Calculated properties

formula, system, theory, Ni-O distance (breaking bond) [Å], Ni-O Mayer bond order (breaking bond), Si-H distance (breaking bond) [Å], Si-H Mayer bond order (breaking bond), Ni-H distance (forming bond) [Å], Ni-H Mayer bond order (forming bond)
transition state of the gas-phase ligand exchange Ni(dmap)2 + SiH(CH3)3 → NiH(dmap) + Si(CH3)3(OCH(CH2N(CH3)2)(CH3)), triplet path; dmap: 1-dimethylamino-2-propoxide, ωB97X-D3(BJ), 1.99, 0.73, 1.56, 0.64, 1.71, 0.34